Calculated properties

Task: estimate the r2SCAN+rVV10 result for wurtzite GaN with Y on 8.33% of the cation sites ((0001) film at +3% biaxial strain, one quasi-random Ga44Y4N48 cell).
Answer: crystallographic density 5.779 g/cm3, effective polar phonon frequency (⊥ c) 491 cm⁻¹ and effective IR-active phonon frequency for E ∥ c 467 cm⁻¹

Task: estimate the r2SCAN+rVV10 result for ZnO (wurtzite), Ca content 8.33% of cation sites ((0001) film, biaxial strain ε = -2%, one quasi-random cation arrangement in a Zn44Ca4O48 cell).
Answer: crystallographic density 5.550 g/cm3, effective polar phonon frequency (⊥ c) 411 cm⁻¹ and effective IR-active phonon frequency for E ∥ c 399 cm⁻¹